Calculated properties

Sc4InAl3N8 (P2/m)
functional: PBEsol
formation energy: -1.4 eV atom⁻¹

Pb2GeSi3C6 (P31m)
functional: PBEsol
formation energy: 0.6 eV atom⁻¹

HfSn3O8 (Immm)
functional: rSCAN
remark: doubtful: it includes the strain energy of another functional's geometry
formation energy: -2.4 eV atom⁻¹

triclinic AlGa5As4Sb2 (#1)
functional: r2SCAN
formation energy: -0.4 eV atom⁻¹

tetragonal PbSrNb2O6 (#121)
functional: r2SCAN
remark: doubtful: it includes the strain energy of another functional's geometry
formation energy: -2.6 eV atom⁻¹

BiSbBr6 (R3), sheet, 1 layer
functional: PET-OMAD-S+D3(BJ) (machine-learned potential)
formation energy: -0.8 eV atom⁻¹

In6Sb2AsP3 (P31m)
functional: PBE
formation energy: -0.2 eV atom⁻¹

monoclinic Li6Hf2O7 (#15)
functional: PW91
remark: doubtful: it includes the strain energy of another functional's geometry
formation energy: -2.7 eV atom⁻¹

monoclinic SnGeBi4Se8 (#8), freestanding sheet, 1L
functional: LDA
remark: doubtful: it includes the strain energy of another functional's geometry
formation energy: -0.3 eV atom⁻¹

monoclinic VHfS4 (#10)
functional: MACE-MPA-0 (machine-learned potential)
remark: doubtful: it includes the strain energy of another functional's geometry
formation energy: -1.1 eV atom⁻¹

orthorhombic NbPS (#71)
functional: PBEsol
formation energy: -0.9 eV atom⁻¹

monoclinic TiTaNbAl9 (#8)
functional: LDA
formation energy: -0.4 eV atom⁻¹